Simulation summary

magnesium- and germanium-codoped wurtzite GaN, with 12.5% and 12.5% of cation sites occupied, respectively, stress-free, one quasi-random Ga36Mg6Ge6N48 cell, single domain; GGA-PBEsol (remark: the same calculation in r2SCAN+rVV10 missed its lab check); d33 3.3 pm/V; d31 -1.7 pm/V; d15 -3.5 pm/V; substrate-clamped piezoelectric response d33,f along c 2.45 pm/V
Pca2_1 ZrO₂:(Al,Y) with 6.25% Al and 6.25% Y on the cation sublattice and 3.12% charge-compensating V_O on the O sublattice, stress-free, one quasi-random Zr28Al2Y2O62 cell, single domain, axis 1 the long one and 3 along the polarization as counted from fluorite; HSE06 (remark: not checked against measurements; a more distorted form of the stress-free polar phase is lower); d33 -3.1 pm/V; d31 -5.8 pm/V; d32 -1.6 pm/V; d15 -6.6 pm/V; d24 9.2 pm/V; substrate-clamped piezoelectric response d33,f along c -4.91 pm/V
calcium- and titanium-codoped wurtzite GaN, with 16.7% and 16.7% of cation sites occupied, respectively, stress-free, one quasi-random Ga32Ca8Ti8N48 cell, single domain; r²SCAN (remark: the same calculation in r2SCAN+rVV10 missed its lab check); d33 7.1 pm/V; d31 -3.2 pm/V; d15 -3.6 pm/V; substrate-clamped piezoelectric response d33,f along c 4.36 pm/V
substoichiometric polar Pca2_1 Hf₀.₂₅Zr₀.₇₅O₂ with uncompensated oxygen vacancies occupying 6.25% of the O sublattice, stress-free, one quasi-random Zr24Hf8O60 cell, single domain, axis 1 the long one and 3 along the polarization as counted from fluorite; r²SCAN (remark: not checked against measurements); d33 -4.4 pm/V; d31 -2.1 pm/V; d32 -2.5 pm/V; d15 -2.9 pm/V; d24 7.5 pm/V; substrate-clamped piezoelectric response d33,f along c -5.90 pm/V